Formula  Symmetry  Case  Functional  Remark  Result
Ir₂CoNi₅Si₈  Pm, monoclinic  under an applied pressure of 6 GPa  DFT (PBE)  -  average DOS within approximately ±0.4 eV of the Fermi level 0.316 states/eV per atom
ordered Hf₀.₂₅Ti₀.₇₅Si  Pmn2₁, orthorhombic  -1.5% (001) biaxial strain, out-of-plane dimension fixed  PW91  doubtful: the average over energy may be far from the value at the Fermi level itself, and can even change the other way  average DOS within approximately ±0.4 eV of the Fermi level 0.376 states/eV per atom
ordered PdGe₀.₂₅Si₀.₇₅  Pmc2₁, orthorhombic  fixed Ni₄GeSi₃ cell  DFT (PBEsol)  -  average DOS within approximately ±0.4 eV of the Fermi level 0.199 states/eV per atom
WSn₃STe₇  Pm, monoclinic  -  rev-vdW-DF2  -  average DOS within approximately ±0.4 eV of the Fermi level 0.565 states/eV per atom
La₂ScIn₉  P-3m1, trigonal  ε_biax = +3% in the (0001) plane  DFT (PBE)  -  average DOS within approximately ±0.4 eV of the Fermi level 0.518 states/eV per atom
TiMo4Te6Se4  P3m1  -  vdW-DF-cx  doubtful: the average over energy may be far from the value at the Fermi level itself, and can even change the other way  average DOS within approximately ±0.4 eV of the Fermi level 0.564 states/eV per atom
ordered BaSi₁.₅Ge₀.₅  C222₁, orthorhombic  -  DFT (PBEsol)  -  average DOS within approximately ±0.4 eV of the Fermi level 0.339 states/eV per atom; total-energy difference E − E(ordered Imm2) -3.163 meV atom⁻¹
Sr₂Cu₃O₄Br₂  I4/mmm, tetragonal  +1% [001] uniaxial strain, lateral dimensions fixed  r2SCAN meta-GGA  -  average DOS within approximately ±0.4 eV of the Fermi level 0.178 states/eV per atom; near-EF spin polarization 15.27 %; largest single-site spin moment (m_max) 0.622 Bohr magnetons
Ti₃MoAl₈  Amm2, orthorhombic  -1.5% axial strain in the [100] direction  DFT (PBEsol)  -  average DOS within approximately ±0.4 eV of the Fermi level 0.559 states/eV per atom; strain energy Es 1.935 meV atom⁻¹; σ (uniaxial, tension positive) -2.424 GPa
CrTaTe₄  P2/m, monoclinic  AFM, alternating (010) planes  vdW-DF-cx  -  average DOS within approximately ±0.4 eV of the Fermi level 0.405 states/eV per atom; largest single-site spin moment (m_max) 2.687 Bohr magnetons
cubic dititanium carbide  -  ε_biax = -1% in the (001) plane  DFT-LDA  -  average DOS within approximately ±0.4 eV of the Fermi level 0.548 states/eV per atom
MnFePdNi₉  Amm2, orthorhombic  -  WC  -  average DOS within approximately ±0.4 eV of the Fermi level 1.116 states/eV per atom; near-EF spin polarization -38.59 %; largest single-site spin moment (m_max) 3.074 Bohr magnetons
TiMoSe₂Te₂  Pm, monoclinic  under an applied pressure of 1.5 GPa  PBE+D3(BJ)  -  average DOS within approximately ±0.4 eV of the Fermi level 0.632 states/eV per atom
ScTi₆Sn₆  P6/mmm, hexagonal  -  r2SCAN meta-GGA  -  average DOS within approximately ±0.4 eV of the Fermi level 0.927 states/eV per atom
CdNi2O4  Fd-3m  spins ferromagnetic  DFT (PBEsol)  -  average DOS within approximately ±0.4 eV of the Fermi level 0.526 states/eV per atom; near-EF spin polarization 75.04 %; largest single-site spin moment (m_max) 0.737 Bohr magnetons
MgTi11Si8  P4/m  -  r2SCAN meta-GGA  -  average DOS within approximately ±0.4 eV of the Fermi level 0.683 states/eV per atom
Ag₃CuIn₈  C222, orthorhombic  -  DFT (PBE)  doubtful  average DOS within approximately ±0.4 eV of the Fermi level 0.342 states/eV per atom
MnFe₂Pt₂Ni₇  Pmmm, orthorhombic  -  DFT (PBE)  -  average DOS within approximately ±0.4 eV of the Fermi level 0.874 states/eV per atom; near-EF spin polarization -36.61 %; largest single-site spin moment (m_max) 3.517 Bohr magnetons
Ti2MoCN2  P-3m1  +1.6% uniaxial strain along [1-100]  r2SCAN meta-GGA  -  average DOS within approximately ±0.4 eV of the Fermi level 0.393 states/eV per atom; strain energy Es 3.188 meV atom⁻¹; σ (uniaxial, tension positive) 6.684 GPa
Nb₃WSe₈  Cmmm, orthorhombic  under an applied pressure of 6 GPa  DFT-LDA  -  average DOS within approximately ±0.4 eV of the Fermi level 0.616 states/eV per atom
Pt2SSe3  P21/m  -  r2SCAN+rVV10  -  average DOS within approximately ±0.4 eV of the Fermi level 0.179 states/eV per atom
Mn2AuZn  P4/mmm  -  RPBE  -  average DOS within approximately ±0.4 eV of the Fermi level 0.637 states/eV per atom; largest single-site spin moment (m_max) 3.887 Bohr magnetons
W₅Mo₂N₇  P-6m2, hexagonal  -1% axial strain in the [0001] direction  MS2  -  average DOS within approximately ±0.4 eV of the Fermi level 0.524 states/eV per atom
CdCoO₂  P-4m2, tetragonal  +0.5% axial strain in the [110] direction  DFT (PBE)  doubtful  average DOS within approximately ±0.4 eV of the Fermi level 0.336 states/eV per atom